crystal; space group; method; result
KRaLaWO6; F-43m; HSE06; calculated electronic band gap 3.92 eV
PdNa3H4; No. 31; r²SCAN; "orbital-resolved DOS at EF for Pd 4d (eV⁻¹ per Pd atom) 0.18; orbital-resolved DOS at EF for H 1s (eV⁻¹ per H atom) 0.076"